Calculated properties

With optB88-vdW//rev-vdW-DF2, we obtain for the dissociation of adsorbed HCOOH to adsorbed CHOH and O on Ru(0001) with 2.5 preadsorbed acetylacetonate ligands per nm² (1.59 nm² cell, acac: acetylacetonate) (remark: the same calculation in rev-vdW-DF2 missed its lab check on clean surfaces' barriers; the clean surface's cell may differ in width) a coverage-induced shift of the transition-state energy from its clean-surface value, both relative to the gas phase of 0.19 eV.